[r2SCAN meta-GGA] La4Y4Sc (I4/mmm, No. 139) (remark: without LO-TO splitting): highest-frequency Γ mode without LO–TO splitting = 150 cm^-1
[BEEF-vdW] ordered Cd0.25Zn0.75O (I-42m, No. 121), Ga(Cd), 1/4 substitution (remark: doubtful: it includes the strain energy of another functional's geometry): substitution energy = -1.4 eV
[r2SCAN meta-GGA] Hf3TaSiGe (Aem2, No. 39): calculated bandgap = 0.0 eV
[N12] AgAuB2O4 (C2, No. 5): me* = 0.85 mₑ
[r2SCAN meta-GGA] B2 CoGa (Pm-3m), Ta substituting for Ga, 1 in 16: cell parameter a = 2.868 Å, average distance from the dopant site to its 8 nearest neighbors = 2.502 Å
[HSE12s] CsCuAs (C2/m, No. 12), Cu(As) (q = 0), cell size N_atoms = 36: D(E) averaged from about 0.4 eV below to about 0.4 eV above EF = 0.361 states/eV per atom
[DFT (PBEsol)] SrMg4AgZn2 (R-3m, No. 166): D(E) averaged from about 0.4 eV below to about 0.4 eV above EF = 0.431 states/eV per atom, shear modulus (VRH average) = 19.19 GPa, Hill-averaged Young's modulus = 49.07 GPa, C11 = 79.78 GPa, C12 = 26.98 GPa, C13 = 23.46 GPa
[GAM] Fe5Al8 (I-43m), Au substituting for Fe (12-fold site), 1 in 10: D(E) averaged from about 0.4 eV below to about 0.4 eV above EF = 0.511 states/eV per atom, spin polarization around the Fermi energy = -39.36 %, M_tot per cell = 15.81 μ_B, largest atomic spin magnetic moment = 2.354 μ_B
[r²SCAN+SOC] (010) Sc6GeS5 surface (C2/m, No. 12), film 16.5 angstroms in thickness: D(E) averaged from about 0.2 eV below to about 0.2 eV above EF = 0.496 states/eV per atom
[DFT-LDA] LiVSe2 (R3m, No. 160) (remark: doubtful): me* = 0.94 mₑ
[PET-OMat-S+D3(BJ) (machine-learned potential)] ordered In0.5Ga0.5Se (P-6m2, No. 187), Cl(Se) (site 2 of 4), 1/24 substitution: substitution energy = -0.1 eV
[HSE06 hybrid DFT] CaCu4In (F-43m, No. 216), V(In) (q = 0), 24-site supercell, all Δμ = 0 relative to the elemental phases (remark: doubtful: it includes the strain energy of another functional's geometry): energy of formation = 1.7 eV